Calculated properties

Si-I, substitutional Te paired with substitutional Pt (TeSi–PtSi), charge +1, spin 1/2, about Cs symmetry, nucleus: Si with 1 Pt at 2.32 Å and 3 Si at 2.33 to 2.41 Å, 2.32 Å from the atom with the most spin, mean of 2 alike by PBEsol on HSE06 geometries (remark: the isotropic part lacks core polarization) → isotropic ²⁹Si hyperfine coupling a -16.4 MHz, axial ²⁹Si hyperfine coupling b (A∥ = a + 2b) -4.58 MHz
4H-CSi, Si-on-C antisite defect paired with Mg substituting for Si (SiC–MgSi), 4H polytype, charge +3, spin 1/2, on the quasi-cubic site of C and the quasi-cubic site of Si, about Cs symmetry, nucleus: Si with 4 C at 1.88 to 1.93 Å, 2.93 Å from the atom with the most spin by HSE06 (remark: the isotropic part lacks core polarization) → isotropic ²⁹Si hyperfine coupling a -20.7 MHz, axial ²⁹Si hyperfine coupling b (A∥ = a + 2b) -1.87 MHz